Within r2SCAN meta-GGA, Ga2ScY2 (P4/mbm) is found to have a λ_dip (reflectance) of 500 nm and a reflectance at the local minimum of the reflection spectrum of 37 %. Within r2SCAN meta-GGA, Ga4CuNi2Ca (R-3m) is found to have a λ_dip (reflectance) of 490 nm and a reflectance at the local minimum of the reflection spectrum of 42 %. Cu5AuAl2 (Pbam) was studied in r2SCAN meta-GGA, where its λ_dip (reflectance) equals 560 nm and its reflectance at the local minimum of the reflection spectrum equals 47 %. Within r2SCAN meta-GGA, Zn5AgCu (P4/mmm) is found to have a λ_dip (reflectance) of 530 nm and a reflectance at the local minimum of the reflection spectrum of 61 %.